Computed values

[r2SCANh] C₈H₂₆Al₂N₄ (P1̄), (001)-plane biaxial strain: -1%: computed bandgap = 4.82 eV